Calculated properties

- D019 InNi3(0001) slab, 6.2 Å thick film: r²SCAN (remark: doubtful) density of electronic states g(E) within roughly 0.2 eV on either side of the Fermi level 0.680 states/eV per atom, spin polarization near the Fermi level -45.92 %
- Ag4Se5Sn, (001) thin film, approximately 8 Å thick, with Zr on the outermost Sn sites: PBEsol (remark: doubtful) density of electronic states g(E) within roughly 0.2 eV on either side of the Fermi level 0.538 states/eV per atom
- HfO4W(100) slab (Cmmm), 13.5 Å thick film: r²SCAN density of electronic states g(E) within roughly 0.2 eV on either side of the Fermi level 0.342 states/eV per atom
- AgCuGe2La(100) slab (I-4m2), 4.3 Å thick film: PBEsol density of electronic states g(E) within roughly 0.2 eV on either side of the Fermi level 0.449 states/eV per atom
- RhSbY(110) slab (F-43m), 11.4 Å thick film: N12 density of electronic states g(E) within roughly 0.2 eV on either side of the Fermi level 0.776 states/eV per atom
- Ba2PtSi(010) slab (Amm2), 10.1 Å thick film: r²SCAN density of electronic states g(E) within roughly 0.2 eV on either side of the Fermi level 0.721 states/eV per atom
- CuGe6Y2(010) slab (Amm2), 8.0 Å thick film: BEEF-vdW density of electronic states g(E) within roughly 0.2 eV on either side of the Fermi level 0.379 states/eV per atom
- Y3CuZn2 (P4/mmm): HISS density of electronic states g(E) within roughly 0.2 eV on either side of the Fermi level 0.557 states/eV per atom
- Zr2TiMoSe8 (C2/m), sheet, 1 layer: r2SCAN+rVV10 (remark: doubtful) density of electronic states g(E) within roughly 0.2 eV on either side of the Fermi level 0.526 states/eV per atom
- Sc4Co2Cu (R-3m), (0001) surface, 7.0 Å film: r2SCAN+rVV10 density of electronic states g(E) within roughly 0.2 eV on either side of the Fermi level 0.915 states/eV per atom
- VIrCoAl (F-43m), (110) surface, 4.2 Å film: HSE06 density of electronic states g(E) within roughly 0.2 eV on either side of the Fermi level 0.302 states/eV per atom, spin polarization near the Fermi level 14.88 %, largest atomic spin magnetic moment 1.738 Bohr magnetons
- Au5Y3 (P-62m): r2SCAN+SOC density of electronic states g(E) within roughly 0.2 eV on either side of the Fermi level 0.473 states/eV per atom
- Mg3Zr4 (I4/mmm), (101) surface, 9.1 Å film: HSE06 density of electronic states g(E) within roughly 0.2 eV on either side of the Fermi level 0.765 states/eV per atom
- Cr3O8Zn2(100) slab (C2/m), 4.7 Å thick film: rMS-RPBEl density of electronic states g(E) within roughly 0.2 eV on either side of the Fermi level 0.412 states/eV per atom, spin polarization near the Fermi level 100 %, largest atomic spin magnetic moment 2.172 Bohr magnetons
- Hf2RuSi2 (P4/mbm), (100) surface, 12.5 Å film: PBEsol density of electronic states g(E) within roughly 0.2 eV on either side of the Fermi level 0.570 states/eV per atom
- Cu4PdZn5, (110) thin film, approximately 8 Å thick, with Cd on the outermost Zn sites: r²SCAN (remark: doubtful) density of electronic states g(E) within roughly 0.2 eV on either side of the Fermi level 0.364 states/eV per atom
- MoTi (Pmmn): HSE06 density of electronic states g(E) within roughly 0.2 eV on either side of the Fermi level 0.695 states/eV per atom
- Sc3SiSe (P21/m), (100) surface, 14.9 Å film: PBEsol density of electronic states g(E) within roughly 0.2 eV on either side of the Fermi level 1.143 states/eV per atom
- MoPd2 (Cmcm): HSE06 density of electronic states g(E) within roughly 0.2 eV on either side of the Fermi level 0.403 states/eV per atom
- PtRh(110) slab (P4/nmm), 7.7 Å thick film: r²SCAN density of electronic states g(E) within roughly 0.2 eV on either side of the Fermi level 1.597 states/eV per atom
- Co2Ni4Pt3(100) slab (C2/m), 10.4 Å thick film: r²SCAN density of electronic states g(E) within roughly 0.2 eV on either side of the Fermi level 0.827 states/eV per atom, spin polarization near the Fermi level -67.14 %, largest atomic spin magnetic moment 2.227 Bohr magnetons
- Hf3Pd5 (P4/mmm): mBEEF density of electronic states g(E) within roughly 0.2 eV on either side of the Fermi level 0.472 states/eV per atom
- Ga2Mn2Sn, (0001) thin film, ≈15-Å-thick layer, indices in the ordered crystal's lattice basis: PBEsol density of electronic states g(E) within roughly 0.2 eV on either side of the Fermi level 0.672 states/eV per atom, spin polarization near the Fermi level -33.83 %, largest atomic spin magnetic moment 2.549 Bohr magnetons
- Ir3Mg2Zn6, (100) thin film, thickness ≈ 9 Å, indices referred to the ordered cell, Cd substituted for the outermost Mg: PBEsol density of electronic states g(E) within roughly 0.2 eV on either side of the Fermi level 0.458 states/eV per atom
- hexagonal hafnium diboride(10-11) slab, 14.9 Å thick film: PBEsol density of electronic states g(E) within roughly 0.2 eV on either side of the Fermi level 0.184 states/eV per atom
- Sc6Si2C (Fm-3m), (111) surface, 15.0 Å film: HSE12s density of electronic states g(E) within roughly 0.2 eV on either side of the Fermi level 0.796 states/eV per atom
- Au2PdTi(100) slab (Pmmn), 9.4 Å thick film: r²SCAN density of electronic states g(E) within roughly 0.2 eV on either side of the Fermi level 0.737 states/eV per atom
- Sc3PdNi2 (P4/mmm), (110) surface, 9.0 Å film: HSE06 density of electronic states g(E) within roughly 0.2 eV on either side of the Fermi level 0.450 states/eV per atom
- Mn4FeNi5 (C2/m): LDA density of electronic states g(E) within roughly 0.2 eV on either side of the Fermi level 1.059 states/eV per atom, spin polarization near the Fermi level -63.44 %, largest atomic spin magnetic moment 3.358 Bohr magnetons
- AlNi2Pt6, (001) thin film, thickness ≈ 8 Å, indices referred to the ordered cell, Pd substituted for the outermost Pt: r²SCAN density of electronic states g(E) within roughly 0.2 eV on either side of the Fermi level 0.825 states/eV per atom, spin polarization near the Fermi level -28.08 %, largest atomic spin magnetic moment 0.947 Bohr magnetons
- F8NiPd2(100) slab (C2/m), 4.5 Å thick film: SOGGA (remark: not the ground state) density of electronic states g(E) within roughly 0.2 eV on either side of the Fermi level 0.909 states/eV per atom, spin polarization near the Fermi level -37.29 %, largest atomic spin magnetic moment 0.914 Bohr magnetons
- Ni6In2C (Fm-3m), (111) surface, 8.6 Å film: PBEsol density of electronic states g(E) within roughly 0.2 eV on either side of the Fermi level 0.558 states/eV per atom